Computed values

When D023 Al₃Hf (space group I4/mmm) is calculated with RPBE, the density of states within about 0.4 eV of the Fermi level is 0.275 states/eV per atom. We ran DFT (LDA) on a phosphorus substitutional on germanium (next to 2 Ge and 2 Sn) in GeSn (space group Pm) (6.25% P doping) and found that its density of states within about 0.4 eV of the Fermi level is 0.112 states/eV per atom. We ran r2SCAN+rVV10 on an indium substitutional on tungsten in NbS₂Te₂W (space group P6̄m2) (site fraction 1/4) and found that its density of states within about 0.4 eV of the Fermi level is 0.641 states/eV per atom. When an aluminum substitutional on silicon in GeSiW (space group C2/m) (site fraction 1/12) is calculated with DFT-r2SCAN, the density of states within about 0.4 eV of the Fermi level is 0.164 states/eV per atom. We ran DFT (LDA) on Ni substituting for Zn in Be4PdZn (space group F-43m) (1 in 4) and found that its density of states within about 0.4 eV of the Fermi level is 0.168 states/eV per atom. We ran DFT-PBE on a neutral missing antimony atom (next to 3 Al and 1 Ga) in AlGa₂PSb₂ (space group P3m1) (supercell of 24 atoms) and found that its density of states within about 0.4 eV of the Fermi level is 0.179 states/eV per atom. We ran DFT-r2SCAN on Mo₃N₄W (space group P6̄m2) and found that its density of states within about 0.4 eV of the Fermi level is 0.355 states/eV per atom. When MoNb₂S₈W (space group Pmm2) is calculated with r2SCAN+rVV10, the density of states within about 0.4 eV of the Fermi level is 0.462 states/eV per atom. We ran DFT-PBEsol on TiZr5N6 (space group P-6m2) and found that its density of states within about 0.4 eV of the Fermi level is 0.292 states/eV per atom. We ran DFT-PBEsol on Hf₃N₄Ti (space group Cmmm) and found that its density of states within about 0.4 eV of the Fermi level is 0.365 states/eV per atom. When a neutral Sn-on-Te antisite (site 2 of 2) in Sn2S2TeSe (space group P3m1) (36-atom cell) is calculated with DFT (LDA), the density of states within about 0.4 eV of the Fermi level is 0.297 states/eV per atom. When a neutral Li-on-Mg antisite in Li2Mg (space group Cmcm) (36-atom cell) is calculated with DFT-PBEsol, the density of states within about 0.4 eV of the Fermi level is 0.487 states/eV per atom. We ran DFT-PBE on a lead substitutional on copper in BiCuOTe (space group P4/nmm) (site fraction 1/8) and found that its density of states within about 0.4 eV of the Fermi level is 0.175 states/eV per atom. We ran PBE+D3 on Cu₂GeO₄ (space group Fddd) and found that its density of states within about 0.4 eV of the Fermi level is 0.505 states/eV per atom. When a zirconium substitutional on titanium in H₄ScTi (space group R3̄m) (site fraction 1/4) is calculated with DFT-PBEsol, the density of states within about 0.4 eV of the Fermi level is 0.310 states/eV per atom. We ran DFT-PBEsol on a bismuth substitutional on selenium (site 2 of 4) in Se₈TaW₃ (space group Pmm2) (12.5% Bi doping) and found that its density of states within about 0.4 eV of the Fermi level is 0.257 states/eV per atom. We ran DFT-r2SCAN on a neutral iridium interstitial in anatase IrO₂ (space group I4₁/amd) (supercell of 30 atoms) and found that its density of states within about 0.4 eV of the Fermi level is 0.421 states/eV per atom. We ran DFT-r2SCAN on MoSi2-type CuHf₂ and found that its density of states within about 0.4 eV of the Fermi level is 0.545 states/eV per atom. When HfN (space group I4/mmm) is calculated with SCAN, the density of states within about 0.4 eV of the Fermi level is 0.296 states/eV per atom. When a neutral Ge interstitial in PtPd3SiGe3 (space group Pm) (32-atom cell) is calculated with DFT-r2SCAN, the density of states within about 0.4 eV of the Fermi level is 0.288 states/eV per atom. When a tin substitutional on titanium (next to 1 C and 5 N) in C₂Hf₃N₄Ti₃ (space group Cm) (site fraction 1/9) is calculated with DFT-PBEsol, the density of states within about 0.4 eV of the Fermi level is 0.297 states/eV per atom. We ran DFT-PBE on Ag₂H₂Pt (space group C2/m) and found that its density of states within about 0.4 eV of the Fermi level is 0.143 states/eV per atom. When a zirconium substitutional on hafnium (site 1 of 3) in C₂Hf₃N₂Ti (space group R3m) (16.7% Zr doping) is calculated with DFT-PBE, the density of states within about 0.4 eV of the Fermi level is 0.260 states/eV per atom. We ran DFT-PBEsol on tongbaite (C₂Cr₃) and found that its density of states within about 0.4 eV of the Fermi level is 0.718 states/eV per atom. We ran DFT-PBEsol on a copper substitutional on nickel (next to 2 Ni, 2 Pt and 6 Si) in NiPtSi₂ (space group Pmc2₁) (25% Cu doping) and found that its density of states within about 0.4 eV of the Fermi level is 0.318 states/eV per atom. We ran r2SCAN+rVV10 on a germanium substitutional on aluminum (5-fold site) in Al₄Sr (space group I4/mmm) (12.5% Ge doping) and found that its density of states within about 0.4 eV of the Fermi level is 0.315 states/eV per atom. We ran DFT-r2SCAN on P substituting for S (next to 3 Re) in MoRe3S4Te4 (space group R3m) (1 in 8) (remark: doubtful) and found that its density of states within about 0.4 eV of the Fermi level is 0.339 states/eV per atom. We ran DFT-PBEsol on CNTi₄ (space group I4̄m2) and found that its density of states within about 0.4 eV of the Fermi level is 0.589 states/eV per atom. We ran DFT-PBE on rock-salt NTi and found that its density of states within about 0.4 eV of the Fermi level is 0.417 states/eV per atom. We ran DFT-PBEsol on Co₂Si₂TaTi (space group Pmn2₁) and found that its density of states within about 0.4 eV of the Fermi level is 0.633 states/eV per atom. When a germanium substitutional on gallium (site 4 of 5) in As₂Ga₅Sb₃ (space group R3m) (6.67% Ge doping) is calculated with DFT-PBEsol, the density of states within about 0.4 eV of the Fermi level is 0.175 states/eV per atom. When a neutral carbon interstitial in AlB2-type B₂Y (biaxially strained by -1% in the (0001) plane, cell of 36 atoms) is calculated with DFT-PBE, the density of states within about 0.4 eV of the Fermi level is 0.312 states/eV per atom.